{"formula": "ZrNiAl-type SnPdLa", "case": "r2SCAN structure", "xc": "PBEsol + Boltzmann transport with a constant relaxation time", "remark": "the same calculation in r2SCAN missed its lab check on Hall coefficients for a constant mean free path; so anisotropic that a polycrystal's value can lie far from the mean", "low-field ordinary Hall constant at 295 K for a field applied along the a direction (positive if hole-like) [×10⁻¹⁰ m³/C]": 5.55, "low-field ordinary Hall coeff. (295 K, B ∥ c, n-type negative) [×10⁻¹⁰ m³/C]": -25.8, "directionally averaged low-field Hall coefficient R_0 at T = 295 K [×10⁻¹⁰ m³/C]": -4.89}
{"formula": "Pt3LiB", "sg": "#189", "case": "r2SCAN structure", "xc": "HSE06 + Boltzmann transport with a constant relaxation time", "remark": "the same calculation in r2SCAN missed its lab check on Hall coefficients for a constant mean free path; so anisotropic that a polycrystal's value can lie far from the mean", "low-field ordinary Hall constant at 295 K for a field applied along the a direction (positive if hole-like) [×10⁻¹⁰ m³/C]": 1.14, "low-field ordinary Hall coeff. (295 K, B ∥ c, n-type negative) [×10⁻¹⁰ m³/C]": -5.24, "directionally averaged low-field Hall coefficient R_0 at T = 295 K [×10⁻¹⁰ m³/C]": -0.989}
{"formula": "Ti3Ni4", "sg": "R-3", "case": "r2SCAN structure", "xc": "HSE06 + Boltzmann transport with a constant relaxation time", "remark": "the same calculation in r2SCAN missed its lab check on Hall coefficients for a constant mean free path", "low-field ordinary Hall constant at 295 K for a field applied along the a direction (positive if hole-like) [×10⁻¹⁰ m³/C]": 1.99, "low-field ordinary Hall coeff. (295 K, B ∥ c, n-type negative) [×10⁻¹⁰ m³/C]": 1.54, "directionally averaged low-field Hall coefficient R_0 at T = 295 K [×10⁻¹⁰ m³/C]": 1.84}
{"formula": "HgBa", "sg": "#221", "case": "r2SCAN structure", "xc": "LAK + Boltzmann transport with a constant mean free path", "remark": "the same calculation in r2SCAN missed its lab check; the mean Hall coefficient's sign depends on the scattering that is assumed", "low-field Hall coefficient R_0 at T = 295 K [×10⁻¹⁰ m³/C]": 1.64}